Relaxed structures from a DFT study of Br at the Σ5 (210)[001] symmetric tilt grain boundary in bcc Mo

They can include metastable forms and reference structures, such as a clean host or a free molecule. Learned potentials proposed many of the starting structures, and made any amorphous part.

A periodic cell (BrMo145), relaxed in r2SCAN with the first 21 atoms held:
146
Lattice="12.6031 0 0 0 7.0453 0 0 0 26.1918" pbc="T T T"
Mo 9.452 1.679 0
Mo 4.401 1.765 0.131
Mo 6.965 1.769 0.29
Mo 2.405 4.184 1.033
Mo 5.536 4.225 1.046
Mo 8.645 4.182 1.039
Mo 11.814 4.15 1.012
Mo 0.781 6.439 1.406
Mo 10.29 6.401 1.434
Mo 7.126 6.347 1.508
Mo 3.927 6.376 1.476
Mo 11.779 6.347 24.684
Mo 2.375 6.376 24.716
Mo 5.52 6.439 24.786
Mo 8.614 6.401 24.758
Mo 0.765 4.225 25.146
Mo 3.897 4.184 25.158
Mo 7.091 4.15 25.18
Mo 10.26 4.182 25.152
Mo 11.94 1.769 25.902
Mo 1.901 1.765 26.061
Mo 11.838 1.421 2.273
Mo 2.442 1.407 2.369
Mo 8.679 1.394 2.448
Mo 5.545 1.388 2.482
Mo 0.83 3.529 3.028
Mo 10.261 3.528 3.039
Mo 3.99 3.537 3.069
Mo 7.111 3.526 3.083
Mo 2.403 5.666 3.701
Mo 5.553 5.655 3.736
Mo 8.71 5.655 3.714
Mo 11.863 5.67 3.662
Mo 0.831 0.696 4.401
Mo 3.973 0.695 4.442
Mo 10.295 0.691 4.414
Mo 7.133 0.693 4.458
Mo 2.411 2.834 5.14
Mo 11.867 2.832 5.106
Mo 5.558 2.838 5.187
Mo 8.716 2.834 5.159
Mo 0.841 4.937 5.808
Mo 3.987 4.944 5.846
Mo 7.141 4.942 5.847
Mo 10.297 4.939 5.817
Mo 2.417 0 6.545
Mo 8.727 0.002 6.542
Mo 11.881 0.004 6.507
Mo 5.564 0.001 6.567
Mo 0.849 2.11 7.23
Mo 10.302 2.105 7.23
Mo 3.997 2.106 7.26
Mo 7.147 2.107 7.264
Mo 2.43 4.216 7.94
Mo 8.734 4.216 7.93
Mo 11.886 4.22 7.9
Mo 5.582 4.217 7.963
Mo 0.86 6.347 8.634
Mo 10.314 6.351 8.639
Mo 3.998 6.346 8.682
Mo 7.155 6.353 8.667
Mo 11.889 1.4 9.336
Mo 2.44 1.387 9.377
Mo 5.579 1.383 9.4
Mo 8.741 1.391 9.375
Mo 0.853 3.536 10.006
Mo 4.023 3.511 10.046
Mo 7.175 3.517 10.039
Mo 10.306 3.529 10.004
Mo 11.903 5.629 10.619
Mo 5.658 5.646 10.74
Mo 8.761 5.652 10.676
Mo 2.544 5.624 10.758
Mo 10.266 0.73 11.545
Mo 0.885 0.77 11.467
Mo 3.984 0.618 11.674
Mo 7.098 0.654 11.651
Mo 8.712 2.826 12.049
Mo 11.836 2.794 12.038
Mo 2.39 2.891 12.057
Mo 5.577 2.877 12.065
Mo 10.266 5.154 12.803
Mo 7.652 5.28 13.031
Br 0.06 6.065 13.075
Mo 5.057 5.284 13.21
Mo 2.439 5.144 13.41
Mo 0.776 2.811 14.135
Mo 3.902 2.828 14.144
Mo 7.019 2.874 14.137
Mo 10.199 2.892 14.126
Mo 8.614 0.63 14.534
Mo 5.505 0.658 14.563
Mo 2.334 0.743 14.657
Mo 11.7 0.742 14.672
Mo 10.057 5.626 15.425
Mo 6.961 5.646 15.486
Mo 3.865 5.654 15.537
Mo 0.717 5.627 15.552
Mo 2.304 3.532 16.185
Mo 5.431 3.516 16.173
Mo 8.571 3.509 16.155
Mo 11.746 3.534 16.157
Mo 0.717 1.406 16.823
Mo 3.868 1.392 16.828
Mo 7.023 1.382 16.821
Mo 10.159 1.386 16.799
Mo 8.599 6.345 17.525
Mo 2.293 6.353 17.546
Mo 11.741 6.351 17.527
Mo 5.452 6.351 17.552
Mo 10.17 4.217 18.237
Mo 0.722 4.221 18.258
Mo 3.881 4.214 18.278
Mo 7.025 4.214 18.267
Mo 8.598 2.104 18.942
Mo 11.75 2.112 18.932
Mo 2.309 2.107 18.95
Mo 5.461 2.107 18.956
Mo 0.729 0.003 19.636
Mo 10.172 -0.001 19.631
Mo 3.894 0.003 19.668
Mo 7.034 0 19.67
Mo 11.76 4.944 20.347
Mo 2.317 4.944 20.359
Mo 5.47 4.935 20.381
Mo 8.61 4.937 20.363
Mo 0.738 2.835 21.018
Mo 10.184 2.834 21.024
Mo 3.894 2.833 21.062
Mo 7.041 2.831 21.073
Mo 11.769 0.694 21.738
Mo 2.331 0.695 21.758
Mo 5.477 0.693 21.785
Mo 8.611 0.692 21.77
Mo 0.749 5.654 22.46
Mo 3.904 5.662 22.5
Mo 7.048 5.669 22.523
Mo 10.194 5.657 22.471
Mo 2.315 3.533 23.131
Mo 8.649 3.531 23.146
Mo 11.796 3.526 23.108
Mo 5.479 3.525 23.163
Mo 0.754 1.384 23.717
Mo 10.226 1.395 23.742
Mo 3.86 1.405 23.825
Mo 7.07 1.421 23.915

A slab (BrMo145), relaxed in r2SCAN with the first 21 atoms held:
146
Lattice="12.6031 0 0 0 7.0453 0 0 0 38.36" pbc="T T F"
Mo 2.376 6.385 17.696
Mo 5.518 6.445 17.735
Mo 8.611 6.407 17.716
Mo 11.773 6.369 17.674
Mo 0.765 4.234 18.107
Mo 3.894 4.19 18.112
Mo 7.087 4.167 18.13
Mo 10.257 4.192 18.113
Mo 11.947 1.785 18.876
Mo 1.913 1.766 19.008
Mo 9.458 1.677 19.153
Mo 4.397 1.759 19.28
Mo 6.964 1.787 19.431
Mo 2.398 4.194 20.187
Mo 5.528 4.236 20.19
Mo 8.638 4.195 20.188
Mo 11.805 4.174 20.171
Mo 0.776 6.447 20.563
Mo 3.915 6.391 20.597
Mo 7.118 6.372 20.633
Mo 10.282 6.41 20.575
Mo 5.482 4.864 6.501
Mo 8.651 4.861 6.497
Mo 0.768 2.693 7.139
Mo 3.972 2.866 7.114
Mo 7.067 2.87 7.061
Mo 10.162 2.868 7.109
Mo 2.329 0.792 7.703
Mo 5.486 0.787 7.721
Mo 8.65 0.786 7.717
Mo 11.809 0.794 7.7
Mo 7.067 5.639 8.32
Mo 3.933 5.658 8.335
Mo 10.203 5.66 8.33
Mo 0.767 5.75 8.42
Mo 2.341 3.553 9.049
Mo 11.796 3.555 9.044
Mo 5.494 3.531 9.12
Mo 8.642 3.531 9.116
Mo 0.768 1.429 9.795
Mo 3.904 1.417 9.778
Mo 7.067 1.399 9.782
Mo 10.232 1.417 9.771
Mo 2.332 6.35 10.46
Mo 5.479 6.35 10.503
Mo 8.656 6.35 10.498
Mo 11.806 6.351 10.456
Mo 0.768 4.241 11.177
Mo 3.912 4.249 11.189
Mo 10.224 4.25 11.18
Mo 7.067 4.251 11.216
Mo 2.347 2.129 11.891
Mo 5.497 2.129 11.915
Mo 8.637 2.128 11.91
Mo 11.792 2.128 11.886
Mo 0.77 0.018 12.575
Mo 3.926 0.022 12.604
Mo 7.066 0.027 12.629
Mo 10.209 0.021 12.591
Mo 2.347 4.964 13.306
Mo 5.496 4.954 13.329
Mo 8.637 4.955 13.322
Mo 11.793 4.964 13.296
Mo 0.768 2.857 13.96
Mo 3.921 2.856 13.999
Mo 7.067 2.851 14.027
Mo 10.214 2.857 13.979
Mo 2.351 0.713 14.714
Mo 5.496 0.711 14.736
Mo 8.633 0.708 14.725
Mo 11.792 0.713 14.699
Mo 0.769 5.676 15.411
Mo 3.923 5.682 15.441
Mo 10.214 5.676 15.427
Mo 7.066 5.686 15.47
Mo 5.485 3.545 16.111
Mo 8.66 3.547 16.103
Mo 2.324 3.555 16.086
Mo 11.808 3.551 16.072
Mo 0.764 1.407 16.667
Mo 10.239 1.411 16.7
Mo 3.874 1.421 16.77
Mo 7.082 1.432 16.866
Mo 11.811 1.438 21.446
Mo 2.416 1.425 21.526
Mo 5.527 1.409 21.632
Mo 8.658 1.415 21.605
Mo 0.803 3.545 22.184
Mo 7.088 3.548 22.222
Mo 3.965 3.559 22.218
Mo 10.237 3.555 22.202
Mo 11.83 5.688 22.84
Mo 2.368 5.684 22.864
Mo 5.522 5.676 22.885
Mo 8.68 5.678 22.874
Mo 0.795 0.714 23.572
Mo 3.937 0.711 23.58
Mo 7.102 0.715 23.604
Mo 10.265 0.709 23.567
Mo 2.367 2.855 24.303
Mo 5.522 2.862 24.336
Mo 8.681 2.858 24.322
Mo 11.831 2.854 24.285
Mo 0.795 4.95 24.967
Mo 3.94 4.97 25.002
Mo 7.102 4.963 24.981
Mo 10.259 4.965 24.991
Mo 2.361 0.027 25.708
Mo 5.522 0.025 25.715
Mo 8.683 0.024 25.707
Mo 11.835 0.027 25.694
Mo 0.797 2.14 26.413
Mo 3.942 2.119 26.392
Mo 7.102 2.137 26.406
Mo 10.259 2.119 26.386
Mo 2.367 4.25 27.114
Mo 8.679 4.25 27.108
Mo 11.832 4.248 27.106
Mo 5.524 4.251 27.115
Mo 7.101 6.349 27.803
Mo 0.797 6.355 27.795
Mo 3.943 6.36 27.849
Mo 10.257 6.359 27.841
Mo 5.529 1.42 28.526
Mo 8.674 1.42 28.52
Mo 2.361 1.423 28.559
Mo 11.838 1.422 28.555
Mo 10.226 3.546 29.149
Mo 3.975 3.546 29.155
Mo 0.799 3.572 29.248
Mo 7.101 3.572 29.23
Mo 11.818 5.65 29.968
Mo 2.383 5.651 29.973
Mo 5.523 5.669 29.955
Mo 8.68 5.669 29.951
Mo 0.798 0.668 30.57
Mo 7.1 0.749 30.551
Mo 3.963 0.861 30.61
Mo 10.238 0.861 30.605
Mo 5.508 2.844 31.19
Mo 8.695 2.843 31.188
Mo 2.443 2.883 31.283
Mo 11.758 2.882 31.281
Mo 3.947 4.83 31.781
Mo 10.255 4.83 31.776
Br 0.798 1.851 33.077

A slab (BrMo145), relaxed in r2SCAN with the first 21 atoms held:
146
Lattice="12.6031 0 0 0 7.0453 0 0 0 38.36" pbc="T T F"
Mo 2.376 6.385 17.696
Mo 5.518 6.445 17.735
Mo 8.611 6.407 17.716
Mo 11.773 6.369 17.674
Mo 0.765 4.234 18.107
Mo 3.894 4.19 18.112
Mo 7.087 4.167 18.13
Mo 10.257 4.192 18.113
Mo 11.947 1.785 18.876
Mo 1.913 1.766 19.008
Mo 9.458 1.677 19.153
Mo 4.397 1.759 19.28
Mo 6.964 1.787 19.431
Mo 2.398 4.194 20.187
Mo 5.528 4.236 20.19
Mo 8.638 4.195 20.188
Mo 11.805 4.174 20.171
Mo 0.776 6.447 20.563
Mo 3.915 6.391 20.597
Mo 7.118 6.372 20.633
Mo 10.282 6.41 20.575
Mo 5.482 4.864 6.501
Mo 8.651 4.861 6.497
Mo 0.768 2.693 7.14
Mo 3.972 2.865 7.113
Mo 7.068 2.871 7.06
Mo 10.162 2.868 7.11
Mo 2.329 0.792 7.703
Mo 5.486 0.787 7.722
Mo 8.65 0.786 7.717
Mo 11.809 0.794 7.7
Mo 7.067 5.638 8.32
Mo 3.933 5.657 8.335
Mo 10.203 5.659 8.33
Mo 0.767 5.75 8.42
Mo 2.341 3.553 9.048
Mo 11.796 3.554 9.044
Mo 5.494 3.531 9.12
Mo 8.642 3.53 9.116
Mo 0.768 1.428 9.795
Mo 3.904 1.416 9.778
Mo 7.067 1.398 9.782
Mo 10.232 1.417 9.771
Mo 2.332 6.349 10.46
Mo 5.479 6.35 10.503
Mo 8.656 6.35 10.498
Mo 11.806 6.35 10.455
Mo 0.768 4.24 11.177
Mo 3.912 4.248 11.189
Mo 10.225 4.249 11.18
Mo 7.067 4.25 11.216
Mo 2.347 2.128 11.891
Mo 5.497 2.129 11.915
Mo 8.637 2.128 11.91
Mo 11.792 2.128 11.886
Mo 0.77 0.018 12.575
Mo 3.926 0.021 12.604
Mo 7.066 0.027 12.629
Mo 10.209 0.02 12.59
Mo 2.347 4.964 13.306
Mo 5.496 4.954 13.329
Mo 8.637 4.955 13.322
Mo 11.793 4.964 13.296
Mo 0.768 2.857 13.96
Mo 3.921 2.855 13.999
Mo 7.067 2.85 14.027
Mo 10.214 2.857 13.979
Mo 2.351 0.713 14.714
Mo 5.496 0.711 14.736
Mo 8.633 0.708 14.725
Mo 11.792 0.712 14.699
Mo 0.769 5.675 15.411
Mo 3.923 5.681 15.441
Mo 10.214 5.675 15.427
Mo 7.066 5.685 15.47
Mo 5.486 3.545 16.111
Mo 8.66 3.547 16.103
Mo 2.324 3.554 16.086
Mo 11.808 3.551 16.071
Mo 0.764 1.406 16.667
Mo 10.239 1.411 16.7
Mo 3.875 1.42 16.77
Mo 7.082 1.432 16.865
Mo 11.805 1.436 21.445
Mo 2.414 1.421 21.522
Mo 5.527 1.406 21.63
Mo 8.655 1.413 21.606
Mo 0.797 3.544 22.186
Mo 7.087 3.55 22.229
Mo 3.965 3.554 22.211
Mo 10.232 3.552 22.198
Mo 11.825 5.687 22.836
Mo 2.363 5.681 22.854
Mo 5.517 5.674 22.885
Mo 8.677 5.677 22.881
Mo 0.789 0.712 23.561
Mo 3.935 0.71 23.583
Mo 7.099 0.712 23.6
Mo 10.259 0.709 23.575
Mo 2.364 2.853 24.294
Mo 5.519 2.86 24.334
Mo 8.676 2.852 24.328
Mo 11.822 2.854 24.284
Mo 0.789 4.955 24.967
Mo 3.941 4.963 24.984
Mo 7.1 4.963 25.002
Mo 10.252 4.957 24.988
Mo 2.36 0.026 25.686
Mo 5.517 0.026 25.715
Mo 8.68 0.018 25.724
Mo 11.822 0.023 25.691
Mo 0.792 2.131 26.379
Mo 3.934 2.129 26.389
Mo 7.096 2.13 26.41
Mo 10.249 2.125 26.41
Mo 8.673 4.236 27.119
Mo 11.81 4.243 27.113
Mo 2.359 4.251 27.091
Mo 5.524 4.251 27.114
Mo 7.11 6.35 27.836
Mo 0.772 6.354 27.789
Mo 3.952 6.353 27.809
Mo 10.235 6.351 27.843
Mo 2.36 1.402 28.522
Mo 5.535 1.421 28.529
Mo 8.677 1.424 28.522
Mo 11.802 1.422 28.555
Mo 0.817 3.549 29.152
Mo 3.942 3.535 29.184
Mo 7.072 3.564 29.226
Mo 10.246 3.549 29.257
Mo 8.679 5.723 29.887
Mo 2.374 5.647 29.971
Mo 11.833 5.638 29.964
Mo 5.498 5.666 29.963
Mo 10.225 0.702 30.604
Mo 0.792 0.794 30.564
Mo 3.953 0.786 30.588
Mo 7.097 0.79 30.591
Mo 8.594 2.692 31.182
Mo 2.362 2.871 31.228
Mo 5.474 2.885 31.18
Mo 11.898 2.898 31.288
Mo 0.775 4.824 31.806
Mo 3.951 4.876 31.8
Br 10.264 1.841 33.104

A slab (BrMo145), relaxed in r2SCAN with the first 21 atoms held:
146
Lattice="12.6031 0 0 0 7.0453 0 0 0 38.36" pbc="T T F"
Mo 2.376 6.385 17.696
Mo 5.518 6.445 17.735
Mo 8.611 6.407 17.716
Mo 11.773 6.369 17.674
Mo 0.765 4.234 18.107
Mo 3.894 4.19 18.112
Mo 7.087 4.167 18.13
Mo 10.257 4.192 18.113
Mo 11.947 1.785 18.876
Mo 1.913 1.766 19.008
Mo 9.458 1.677 19.153
Mo 4.397 1.759 19.28
Mo 6.964 1.787 19.431
Mo 2.398 4.194 20.187
Mo 5.528 4.236 20.19
Mo 8.638 4.195 20.188
Mo 11.805 4.174 20.171
Mo 0.776 6.447 20.563
Mo 3.915 6.391 20.597
Mo 7.118 6.372 20.633
Mo 10.282 6.41 20.575
Br 8.709 3.354 5.011
Mo 5.51 4.854 6.52
Mo 7.061 2.866 7.026
Mo 10.146 2.718 7.108
Mo 3.984 2.854 7.122
Mo 0.768 2.714 7.151
Mo 2.336 0.777 7.725
Mo 5.515 0.845 7.703
Mo 11.791 0.802 7.705
Mo 8.66 0.717 7.797
Mo 3.933 5.646 8.331
Mo 7.037 5.622 8.35
Mo 0.787 5.74 8.412
Mo 10.205 5.708 8.418
Mo 11.793 3.548 9.023
Mo 2.329 3.564 9.037
Mo 5.483 3.538 9.138
Mo 8.642 3.559 9.062
Mo 0.755 1.427 9.794
Mo 3.907 1.416 9.782
Mo 7.072 1.421 9.783
Mo 10.223 1.424 9.804
Mo 11.79 6.35 10.443
Mo 2.331 6.354 10.47
Mo 5.491 6.353 10.47
Mo 8.649 6.352 10.503
Mo 0.764 4.241 11.176
Mo 3.912 4.249 11.19
Mo 7.071 4.25 11.214
Mo 10.22 4.239 11.186
Mo 2.346 2.139 11.89
Mo 5.491 2.126 11.917
Mo 8.635 2.138 11.903
Mo 11.792 2.129 11.889
Mo 0.77 0.018 12.58
Mo 3.92 0.023 12.607
Mo 7.065 0.026 12.627
Mo 10.206 0.018 12.591
Mo 2.341 4.966 13.309
Mo 5.492 4.963 13.317
Mo 8.635 4.958 13.324
Mo 11.789 4.97 13.287
Mo 0.766 2.858 13.963
Mo 3.917 2.858 14
Mo 7.063 2.854 14.028
Mo 10.211 2.854 13.981
Mo 2.349 0.716 14.707
Mo 5.493 0.713 14.736
Mo 8.629 0.711 14.724
Mo 11.791 0.714 14.703
Mo 0.77 5.675 15.414
Mo 3.921 5.683 15.447
Mo 10.214 5.676 15.427
Mo 7.063 5.689 15.474
Mo 8.658 3.548 16.102
Mo 2.323 3.553 16.084
Mo 5.486 3.551 16.103
Mo 11.806 3.553 16.068
Mo 0.764 1.405 16.669
Mo 10.237 1.412 16.702
Mo 3.875 1.422 16.771
Mo 7.08 1.436 16.867
Mo 11.807 1.435 21.444
Mo 2.417 1.422 21.523
Mo 5.528 1.409 21.633
Mo 8.655 1.415 21.606
Mo 0.802 3.542 22.181
Mo 7.088 3.549 22.226
Mo 3.967 3.556 22.212
Mo 10.234 3.552 22.196
Mo 11.829 5.687 22.835
Mo 2.368 5.682 22.859
Mo 5.521 5.677 22.888
Mo 8.68 5.678 22.877
Mo 0.795 0.711 23.564
Mo 3.939 0.712 23.582
Mo 7.102 0.714 23.604
Mo 10.263 0.71 23.569
Mo 2.369 2.856 24.297
Mo 5.522 2.863 24.341
Mo 8.679 2.859 24.326
Mo 11.828 2.854 24.278
Mo 0.795 4.948 24.959
Mo 3.942 4.964 24.992
Mo 7.101 4.962 24.993
Mo 10.257 4.959 24.981
Mo 2.364 0.029 25.695
Mo 5.521 0.026 25.722
Mo 8.682 0.025 25.714
Mo 11.832 0.029 25.68
Mo 0.796 2.135 26.387
Mo 3.941 2.124 26.401
Mo 7.101 2.132 26.417
Mo 10.257 2.123 26.395
Mo 2.371 4.254 27.099
Mo 5.529 4.255 27.125
Mo 8.672 4.253 27.118
Mo 11.826 4.253 27.092
Mo 0.796 6.348 27.771
Mo 7.1 6.346 27.824
Mo 3.957 6.352 27.829
Mo 10.241 6.35 27.822
Mo 2.375 1.408 28.536
Mo 5.535 1.426 28.535
Mo 8.666 1.425 28.53
Mo 11.822 1.407 28.531
Mo 0.798 3.533 29.182
Mo 3.95 3.527 29.197
Mo 10.248 3.526 29.192
Mo 7.1 3.569 29.246
Mo 2.378 5.656 29.972
Mo 5.526 5.699 29.957
Mo 8.673 5.698 29.953
Mo 11.82 5.654 29.968
Mo 0.797 0.771 30.572
Mo 3.967 0.805 30.61
Mo 7.099 0.767 30.575
Mo 10.231 0.804 30.604
Mo 5.474 2.874 31.192
Mo 8.726 2.873 31.189
Mo 2.351 2.884 31.272
Mo 11.846 2.882 31.269
Mo 3.909 4.893 31.801
Mo 10.29 4.894 31.797
Mo 0.795 4.777 31.854

A slab (BrMo145), relaxed in r2SCAN with the first 21 atoms held:
146
Lattice="12.6031 0 0 0 7.0453 0 0 0 38.36" pbc="T T F"
Mo 2.376 6.385 17.696
Mo 5.518 6.445 17.735
Mo 8.611 6.407 17.716
Mo 11.773 6.369 17.674
Mo 0.765 4.234 18.107
Mo 3.894 4.19 18.112
Mo 7.087 4.167 18.13
Mo 10.257 4.192 18.113
Mo 11.947 1.785 18.876
Mo 1.913 1.766 19.008
Mo 9.458 1.677 19.153
Mo 4.397 1.759 19.28
Mo 6.964 1.787 19.431
Mo 2.398 4.194 20.187
Mo 5.528 4.236 20.19
Mo 8.638 4.195 20.188
Mo 11.805 4.174 20.171
Mo 0.776 6.447 20.563
Mo 3.915 6.391 20.597
Mo 7.118 6.372 20.633
Mo 10.282 6.41 20.575
Br 3.896 6.817 5.572
Mo 8.639 4.823 6.489
Mo 5.489 4.886 6.49
Mo 0.783 2.691 7.147
Mo 7.107 2.834 7.066
Mo 4.019 2.91 7.103
Mo 10.175 2.854 7.112
Mo 2.342 0.787 7.651
Mo 5.495 0.767 7.708
Mo 8.678 0.766 7.729
Mo 11.821 0.772 7.72
Mo 7.096 5.621 8.337
Mo 10.217 5.644 8.324
Mo 3.911 5.63 8.371
Mo 0.759 5.732 8.43
Mo 2.342 3.534 9.039
Mo 11.801 3.543 9.047
Mo 5.508 3.521 9.105
Mo 8.653 3.512 9.118
Mo 0.756 1.421 9.81
Mo 3.91 1.415 9.77
Mo 7.079 1.389 9.789
Mo 10.235 1.403 9.776
Mo 5.485 6.344 10.491
Mo 8.663 6.336 10.502
Mo 11.814 6.338 10.461
Mo 2.333 6.352 10.456
Mo 0.776 4.232 11.181
Mo 3.92 4.246 11.182
Mo 7.073 4.243 11.218
Mo 10.232 4.239 11.183
Mo 2.354 2.124 11.888
Mo 5.503 2.124 11.904
Mo 8.645 2.12 11.915
Mo 11.8 2.119 11.891
Mo 0.779 0.011 12.581
Mo 3.932 0.018 12.597
Mo 7.07 0.021 12.633
Mo 10.214 0.011 12.595
Mo 5.499 4.948 13.324
Mo 8.639 4.949 13.324
Mo 2.353 4.959 13.303
Mo 11.796 4.957 13.298
Mo 3.924 2.849 13.996
Mo 7.068 2.845 14.028
Mo 0.772 2.851 13.961
Mo 10.215 2.851 13.983
Mo 2.355 0.709 14.714
Mo 5.499 0.707 14.733
Mo 8.634 0.702 14.726
Mo 11.796 0.707 14.701
Mo 0.773 5.67 15.412
Mo 3.927 5.677 15.438
Mo 10.217 5.67 15.431
Mo 7.067 5.681 15.472
Mo 5.488 3.542 16.11
Mo 8.661 3.542 16.102
Mo 11.811 3.546 16.073
Mo 2.327 3.552 16.085
Mo 0.767 1.403 16.667
Mo 10.24 1.408 16.703
Mo 3.877 1.418 16.77
Mo 7.083 1.429 16.866
Mo 11.809 1.432 21.438
Mo 2.417 1.422 21.523
Mo 5.527 1.407 21.632
Mo 8.656 1.411 21.602
Mo 0.805 3.543 22.186
Mo 7.087 3.549 22.229
Mo 10.234 3.547 22.197
Mo 3.967 3.555 22.212
Mo 11.829 5.684 22.83
Mo 2.368 5.68 22.857
Mo 5.521 5.674 22.888
Mo 8.68 5.673 22.873
Mo 0.796 0.709 23.562
Mo 3.939 0.711 23.583
Mo 7.102 0.71 23.601
Mo 10.261 0.705 23.574
Mo 11.828 2.848 24.273
Mo 2.37 2.852 24.298
Mo 5.523 2.854 24.338
Mo 8.68 2.854 24.322
Mo 0.795 4.95 24.969
Mo 3.944 4.96 24.993
Mo 7.101 4.96 25.004
Mo 10.257 4.952 24.977
Mo 2.365 0.017 25.694
Mo 5.521 0.014 25.724
Mo 8.686 0.016 25.709
Mo 11.829 0.022 25.671
Mo 0.794 2.124 26.383
Mo 3.944 2.124 26.407
Mo 7.102 2.123 26.414
Mo 10.258 2.123 26.389
Mo 2.38 4.243 27.109
Mo 5.524 4.235 27.123
Mo 8.67 4.244 27.12
Mo 11.828 4.245 27.083
Mo 0.812 6.344 27.795
Mo 3.96 6.343 27.839
Mo 7.088 6.344 27.844
Mo 10.239 6.344 27.802
Mo 2.388 1.41 28.521
Mo 5.524 1.421 28.504
Mo 8.663 1.41 28.528
Mo 11.828 1.391 28.517
Mo 0.798 3.524 29.178
Mo 10.254 3.523 29.183
Mo 3.951 3.546 29.25
Mo 7.099 3.547 29.256
Mo 5.525 5.743 29.879
Mo 2.359 5.65 29.963
Mo 11.828 5.631 29.979
Mo 8.693 5.652 29.97
Mo 0.807 0.779 30.577
Mo 3.964 0.785 30.596
Mo 7.086 0.786 30.599
Mo 10.246 0.778 30.583
Mo 5.524 2.685 31.16
Mo 2.32 2.857 31.186
Mo 8.733 2.86 31.19
Mo 11.829 2.862 31.239
Mo 0.811 4.855 31.799
Mo 10.245 4.853 31.802

A slab (Mo146), relaxed in r2SCAN with the first 21 atoms held:
146
Lattice="12.6031 0 0 0 7.0453 0 0 0 38.36" pbc="T T F"
Mo 2.376 6.385 17.696
Mo 5.518 6.445 17.735
Mo 8.611 6.407 17.716
Mo 11.773 6.369 17.674
Mo 0.765 4.234 18.107
Mo 3.894 4.19 18.112
Mo 7.087 4.167 18.13
Mo 10.257 4.192 18.113
Mo 11.947 1.785 18.876
Mo 1.913 1.766 19.008
Mo 9.458 1.677 19.153
Mo 4.397 1.759 19.28
Mo 6.964 1.787 19.431
Mo 2.398 4.194 20.187
Mo 5.528 4.236 20.19
Mo 8.638 4.195 20.188
Mo 11.805 4.174 20.171
Mo 0.776 6.447 20.563
Mo 3.915 6.391 20.597
Mo 7.118 6.372 20.633
Mo 10.282 6.41 20.575
Mo 3.959 0.079 5.905
Mo 8.63 4.826 6.479
Mo 5.442 5.013 6.464
Mo 4.027 2.87 7.04
Mo 7.085 2.894 7.021
Mo 0.746 2.722 7.135
Mo 10.155 2.895 7.09
Mo 2.37 0.73 7.68
Mo 5.48 0.751 7.658
Mo 8.639 0.822 7.737
Mo 11.833 0.789 7.738
Mo 3.895 5.625 8.339
Mo 7.06 5.646 8.345
Mo 10.205 5.657 8.345
Mo 0.746 5.712 8.406
Mo 2.325 3.524 9.039
Mo 11.795 3.561 9.03
Mo 5.497 3.529 9.086
Mo 8.648 3.54 9.118
Mo 0.748 1.424 9.809
Mo 3.912 1.417 9.786
Mo 7.087 1.41 9.8
Mo 10.232 1.423 9.764
Mo 8.658 6.349 10.497
Mo 11.803 6.343 10.459
Mo 2.319 6.35 10.462
Mo 5.484 6.353 10.499
Mo 0.769 4.241 11.177
Mo 3.907 4.244 11.183
Mo 10.223 4.244 11.185
Mo 7.06 4.258 11.213
Mo 2.347 2.131 11.893
Mo 5.499 2.133 11.907
Mo 8.633 2.128 11.903
Mo 11.795 2.127 11.881
Mo 0.771 0.01 12.584
Mo 3.923 0.02 12.601
Mo 7.062 0.023 12.636
Mo 10.208 0.022 12.589
Mo 2.348 4.96 13.303
Mo 5.495 4.954 13.323
Mo 8.636 4.952 13.321
Mo 11.794 4.96 13.298
Mo 0.768 2.854 13.959
Mo 3.92 2.853 13.995
Mo 7.062 2.85 14.025
Mo 10.213 2.858 13.987
Mo 2.351 0.709 14.712
Mo 5.495 0.71 14.732
Mo 8.633 0.708 14.72
Mo 11.793 0.712 14.696
Mo 0.767 5.672 15.414
Mo 3.922 5.679 15.44
Mo 10.214 5.677 15.431
Mo 7.065 5.684 15.473
Mo 5.486 3.543 16.109
Mo 8.659 3.546 16.101
Mo 11.806 3.549 16.071
Mo 2.323 3.552 16.083
Mo 0.763 1.405 16.666
Mo 10.235 1.409 16.704
Mo 3.874 1.42 16.77
Mo 7.079 1.432 16.865
Mo 11.809 1.434 21.439
Mo 2.417 1.425 21.523
Mo 5.527 1.41 21.633
Mo 8.656 1.414 21.603
Mo 0.804 3.547 22.187
Mo 3.967 3.559 22.213
Mo 7.087 3.553 22.23
Mo 10.234 3.55 22.198
Mo 11.829 5.688 22.831
Mo 2.368 5.684 22.857
Mo 5.522 5.678 22.888
Mo 8.68 5.677 22.873
Mo 0.796 0.713 23.562
Mo 3.939 0.715 23.583
Mo 7.102 0.715 23.602
Mo 10.262 0.71 23.574
Mo 2.37 2.857 24.299
Mo 5.523 2.859 24.339
Mo 8.68 2.859 24.322
Mo 11.828 2.853 24.273
Mo 0.795 4.956 24.969
Mo 3.944 4.966 24.993
Mo 7.101 4.966 25.004
Mo 10.257 4.958 24.977
Mo 2.365 0.024 25.695
Mo 5.52 0.02 25.724
Mo 8.685 0.023 25.71
Mo 11.829 0.029 25.671
Mo 0.794 2.131 26.384
Mo 3.944 2.131 26.407
Mo 7.102 2.13 26.414
Mo 10.258 2.13 26.39
Mo 5.523 4.243 27.122
Mo 2.379 4.25 27.109
Mo 8.67 4.251 27.12
Mo 11.827 4.253 27.084
Mo 0.812 6.352 27.796
Mo 3.96 6.351 27.84
Mo 7.088 6.352 27.844
Mo 10.238 6.352 27.803
Mo 2.387 1.418 28.521
Mo 5.523 1.43 28.505
Mo 8.662 1.419 28.529
Mo 11.827 1.4 28.518
Mo 0.797 3.533 29.179
Mo 10.252 3.532 29.184
Mo 3.95 3.555 29.251
Mo 7.098 3.556 29.256
Mo 5.523 5.752 29.879
Mo 11.827 5.641 29.98
Mo 2.358 5.659 29.964
Mo 8.691 5.661 29.97
Mo 0.805 0.789 30.578
Mo 3.962 0.794 30.596
Mo 7.084 0.795 30.6
Mo 10.244 0.788 30.583
Mo 5.523 2.695 31.16
Mo 2.319 2.867 31.186
Mo 8.732 2.87 31.19
Mo 11.827 2.872 31.239
Mo 0.81 4.865 31.799
Mo 10.244 4.863 31.802
